Computed values

[r2SCAN+rVV10] La₄Sb₃(110) surface (space group I4̄3d, No. 220), terminated by Sb over La and, on the other side, terminated by La over Sb: mean surface energy = 1.07 J/m², mean tensile surface stress averaged over directions = 0.3 N/m
[r2SCAN] 6H-barium ruthenium trioxide(0001) surface (space group P6₃/mmc, No. 194), terminated by Ru over 3 O and, on the other side, terminated by 3 O over Ba: mean surface energy = 1.28 J/m², mean tensile surface stress averaged over directions = -1.2 N/m
[r2SCAN] ScZn2 (space group P63/mmc), (10-11) surface, ending in half a plane of ScZn over Zn and, on the other side, ending in half a plane of ScZn over Sc: mean surface energy = 1.51 J/m², mean tensile surface stress averaged over directions = 1.1 N/m
[r2SCAN] HoCo₃Cu₂(101̄1) surface (space group P6/mmm, No. 191), terminated by Cu over Co and, on the other side, terminated by HoCo₂ over Cu: mean surface energy = 1.97 J/m², mean tensile surface stress averaged over directions = 1.4 N/m
[r2SCAN] Cu₅Sc₅O₁₃(211) surface (space group P1, No. 1), terminated by O over O and 2 O and, on the other side, terminated by O over 3 O: mean surface energy = 0.90 J/m², mean tensile surface stress averaged over directions = 1.6 N/m
[r2SCAN] Ti₆AlSi(101̄1) surface (space group P6̄m2, No. 187), terminated by 2 Ti over 2 Ti and TiSi and, on the other side, terminated by TiAl over TiSi: mean surface energy = 2.25 J/m², mean tensile surface stress averaged over directions = 2.6 N/m
[r2SCAN] ordered In₀.₁₂₅Ga₀.₈₇₅N(001) surface (space group Cm, No. 8), terminated by InGaN₂ over Ga₂N₂ and, on the other side, terminated by Ga₂N over N: mean surface energy = 1.72 J/m², filled surface states above valence top = 0.16 eV, empty surface states below conduction bottom = 0.27 eV, mean tensile surface stress averaged over directions = -0.8 N/m
[r2SCAN] PrOs₄B₄(110) surface (space group P4₂/n, No. 86), terminated by Pr over B and, on the other side, terminated by B over Os: mean surface energy = 2.31 J/m², mean tensile surface stress averaged over directions = -0.4 N/m
[r2SCAN] Co2TaAl (space group Fm-3m), (100) surface, ending in 2 Co over TaAl and, on the other side, ending in TaAl over 2 Co: mean surface energy = 3.23 J/m², mean tensile surface stress averaged over directions = 3.6 N/m
[r2SCAN] Dy₂MgGe₂(100) surface (space group P4/mbm, No. 127), terminated by Mg over Ge and, on the other side, terminated by Ge over Dy: mean surface energy = 1.29 J/m², mean tensile surface stress averaged over directions = 0.8 N/m
[r2SCAN] ordered GaAs₀.₂₅P₀.₇₅(100) surface (space group P4̄3m, No. 215), terminated by a half-occupied layer of Ga over 2 P and, on the other side, terminated by a half-occupied layer of Ga over AsP: mean surface energy = 1.17 J/m², empty surface states below conduction bottom = 0.42 eV, mean tensile surface stress averaged over directions = -0.1 N/m
[r2SCAN] Sc₄As₃Se(010) surface (space group Cmmm, No. 65), terminated by Sc₂AsSe over Sc₂As₂ and, on the other side, terminated by Sc₂As₂ over Sc₂AsSe: mean surface energy = 0.70 J/m², mean tensile surface stress averaged over directions = 1.7 N/m
[r2SCAN] CuRhSiS₄(110) surface (space group Imma, No. 74), terminated by a half-occupied layer of Cu over 2 S: mean surface energy = 0.72 J/m², filled surface states above valence top = 0.37 eV, empty surface states below conduction bottom = 0.14 eV, mean tensile surface stress averaged over directions = 0.6 N/m
[r2SCAN] Zn₃BeS₄(110) surface (space group P4̄3m, No. 215), terminated by S over 2 Zn and, on the other side, terminated by ZnBeS₂ over S: mean surface energy = 0.56 J/m², mean tensile surface stress averaged over directions = 0.3 N/m
[r2SCAN] Rh3IrGe4 (space group Pm), (10-1) surface, ending in Ge over Ge and 2 Rh and, on the other side, ending in Ge over Ge and RhIr: mean surface energy = 1.61 J/m², mean tensile surface stress averaged over directions = 2.3 N/m
[r2SCAN] B2 TiIr(111) surface, terminated by Ir over Ti and, on the other side, terminated by Ti over Ir: mean surface energy = 1.97 J/m², mean tensile surface stress averaged over directions = 2.1 N/m
[r2SCAN] SrMnRuAs₂(101) surface (space group I4̄m2, No. 119), terminated by Mn over As and, on the other side, terminated by Sr over Ru: mean surface energy = 1.08 J/m², mean tensile surface stress averaged over directions = 0.5 N/m
[r2SCAN] ordered Sr₀.₂₅Ca₀.₇₅Mg₂(011̄2) surface (space group R3m, No. 160), terminated by 6 Mg over SrCa and, on the other side, terminated by 2 Ca over 2 Mg: mean surface energy = 0.74 J/m², mean tensile surface stress averaged over directions = 0.2 N/m
[r2SCAN] half-Heusler TbNiSb (space group F-43m), (111) surface, ending in Sb over Ni and, on the other side, ending in Tb over Ni: mean surface energy = 1.67 J/m², mean tensile surface stress averaged over directions = 1.3 N/m
[r2SCAN+rVV10] Sr₂As(101) surface (space group I4/mmm, No. 139), terminated by Sr over Sr and As and, on the other side, terminated by Sr over As: mean surface energy = 0.51 J/m², mean tensile surface stress averaged over directions = 1.0 N/m
[r2SCAN+rVV10] La₆SiSe₃S₂(001) surface (space group C2/m, No. 12), terminated by S over La, Se and La and, on the other side, terminated by La over Se, La and Si: mean surface energy = 1.19 J/m², mean tensile surface stress averaged over directions = 0.3 N/m
[r2SCAN] Sc₂Al(0001) surface (space group P6₃/mmc, No. 194), terminated by ScAl over Sc and, on the other side, terminated by Sc over ScAl: mean surface energy = 1.48 J/m², mean tensile surface stress averaged over directions = 0.9 N/m
[r2SCAN] Ta₆Fe₇(011̄2) surface (space group R3̄m, No. 166), terminated by Fe over Ta, Fe and Ta₂Fe₂ and, on the other side, terminated by Ta over Fe and Ta₂Fe₂: mean surface energy = 2.98 J/m², mean tensile surface stress averaged over directions = 2.5 N/m
[r2SCAN] Sr₂CuZnO₂Se₂(101̄1) surface (space group P3m1, No. 156), terminated by a half-occupied layer of O over Sr and, on the other side, terminated by a half-occupied layer of O over Zn: mean surface energy = 0.76 J/m², mean tensile surface stress averaged over directions = -0.5 N/m
[r2SCAN+rVV10] Cd3Te2Se (space group Cc), (010) surface, ending in Cd2TeSe over Cd2TeSe and, on the other side, ending in Cd over Te: mean surface energy = 0.39 J/m², mean tensile surface stress averaged over directions = 0.3 N/m
[r2SCAN] YbMn₄Al₈(100) surface (space group I4/mmm, No. 139), terminated by YbAl₄ over Al and, on the other side, terminated by Al over Al and 4 Mn: mean surface energy = 1.52 J/m², mean tensile surface stress averaged over directions = 0.1 N/m
[r2SCAN] TmPtSi(100) surface (space group Pnma, No. 62), terminated by Si over Pt and, on the other side, terminated by 2 Tm over Si: mean surface energy = 1.79 J/m², mean tensile surface stress averaged over directions = 1.4 N/m
[r2SCAN] MgCu2-type SrAl₂(111) surface, terminated by Al over Sr and, on the other side, terminated by Sr over 3 Al: mean surface energy = 0.85 J/m², mean tensile surface stress averaged over directions = 1.1 N/m
[r2SCAN] AlCr₃VS₈(123̄2) surface (space group R3m, No. 160), terminated by S over CrS (out of Cr₂S₃), VS₂ (out of CrVS₄) and Al and, on the other side, terminated by CrS₂ (out of CrVS₄) over CrS₂ (out of Cr₂S₃) and Al: mean surface energy = 0.65 J/m², mean tensile surface stress averaged over directions = 0.5 N/m
[r2SCAN] Pr₂AlGe₆(110) surface (space group C2/m, No. 12), terminated by 2 Ge over 2 Ge and, on the other side, terminated by Ge over Pr: mean surface energy = 0.92 J/m², mean tensile surface stress averaged over directions = 1.2 N/m
[r2SCAN] C14 HfFe₂(101̄1) surface (space group P6₃/mmc, No. 194), terminated by a half-occupied layer of Hf over 2 Fe and, on the other side, terminated by a half-occupied layer of Hf over HfFe: mean surface energy = 2.68 J/m², mean tensile surface stress averaged over directions = 1.5 N/m
[r2SCAN+U] SrNi₄O₈(011̄5) surface (space group R3̄m, No. 166), terminated by O over O and SrNi₂ and, on the other side, terminated by 2 O over 2 Ni: mean surface energy = 0.84 J/m², mean tensile surface stress averaged over directions = 1.6 N/m